Computed values

Formula & Symmetry & Case & Method & Computed energy gap [eV] & experiment \\
\hline
rock-salt CdS & Fm-3m & +4.5% uniaxial strain along [001] & hybrid DFT (HSE06) & 1.00 & unstrained CdS (phase not stated): band gap 2.42 eV (direct, bulk) \\
Al2 Ca3 Te6 & R3 & - & DFT (LDA) & 0.97 & - \\
Mg4IrCu & I422 & - & HISS & 0.00 & - \\
Ag1 Se1 Tl1 & P4/nmm & at the lattice parameters of KAgSe & hybrid DFT (HSE06) & 0.95 & - \\